According to r²SCAN+rVV10, hexagonal MoW$_{3}$Te$_{6}$Se$_{2}$ [P-6m2] (absolute temperature 300 K) has a median phonon MFP for thermal transport of 130 nm, a median v$_{g}$ of heat-carrying phonons of 2.2 km/s and a median lifetime of the phonons responsible for heat conduction of 50 ps.

According to r2SCAN, cubic thulium mononitride [Fm-3m] (absolute temperature 600 K) has a median phonon MFP for thermal transport of 15 nm, a median v$_{g}$ of heat-carrying phonons of 3.0 km/s and a median lifetime of the phonons responsible for heat conduction of 5.8 ps.